Simulation summary

At the hybrid DFT (HSE06) level, the O interstitial at SiO2/4H-SiC interfaces on the two polar faces (0.7 Å into the amorphous SiO2 from interface 1, the Si face, (0001), of 4H-SiC against SiO2, bonded to 1 C + 1 Si at charge +2, bonded to 1 Si at charge -2) (remark: one site in one model; one charge is only metastable; this method missed its lab check; includes rebonding) shows a vertical -2-to--1 level measured from the valence band maximum of 4H-SiC of 1.65 eV, a Franck-Condon shift in the final state of the -2 → -1 charge transition of 1.63 eV and a mass-weighted structural difference between the equilibrium geometries in charge states -1 and -2 of 3.3 amu^½ Å.